DFT results

Ta at the Σ5 (001) twist grain boundary in fcc Ir, 1 solute atom per 0.74 nm² by RPBE (remark: the same calculation in r2SCAN missed its lab check) -> minimum segregation energy over all sites, relative to a substitutional site in bulk Ir (negative if bound) -0.23 eV